amorphous multicomponent oxide with In, Ga and Zn cations in a mole ratio of 3:1:2, In atom (bonded to 6 O at 2.13 to 2.28 Å), defect-free, quenched sample 1 by r2SCAN with semicore states (remark: such values missed their lab check, which had only other elements; a learned potential made the glass) → quadrupole coupling C_Q of ¹¹⁵In 163 MHz
am-In₂O₃, In atom (with a share of the trapped electrons; neighbours O at 2.18, 2.25, 2.25 and 2.26 Å; nearest metal In at 3.08 Å; 1.91 Å from the defect) at an O vacancy holding one H (charge -1; as H on metal; the missing O was bonded to 3 In; nearest metals In at 1.8 Å, In at 1.9 Å, In at 2.2 Å, In at 3.5 Å and In at 3.5 Å) by LAK on r2SCAN geometries (remark: such values missed their lab check, which had only other elements; a learned potential made the glass; it may ionize in a larger cell; metals trap two of the electrons, and in HSE06 such forms are almost never as stable as charge +1; the sign means little, as η is near 1) → quadrupole coupling C_Q of ¹¹⁵In 216 MHz, field-gradient asymmetry η 0.98
amorphous InGaZnO4, In atom (bonded to 5 O; to 4 O without the defect; 3.04 Å from the defect) at an O vacancy holding one H (charge +1; as H on metal; the missing O was bonded to 2 In and 1 Ga; nearest metals Ga at 1.8 Å, In at 2.2 Å, In at 3.0 Å, Ga at 3.7 Å and Ga at 3.7 Å) by DFT (r2SCAN) (remark: such values missed their lab check, which had only other elements; a learned potential made the glass) → quadrupole coupling C_Q of ¹¹⁵In 262 MHz, field-gradient asymmetry η 0.45
amorphous multicomponent oxide with In, Ga and Zn cations in a mole ratio of 2:2:1, In atom (bonded to 6 O; 3.95 Å from the defect) at interstitial H (charge +1; as a hydroxyl; nearest metals Zn at 2.5 Å, Zn at 2.6 Å, Ga at 2.7 Å, In at 2.7 Å and In at 2.9 Å) by LAK on r2SCAN geometries (remark: such values missed their lab check, which had only other elements; a learned potential made the glass) → quadrupole coupling C_Q of ¹¹⁵In 135 MHz